Simulation summary

DFT-LDA run on TiMoMn4 [#216], point defect Ti_Mo^0, 24-atom supercell, referenced to the pure elements (remark: doubtful: it includes the strain energy of another functional's geometry) finished: energy of formation = -0.72 eV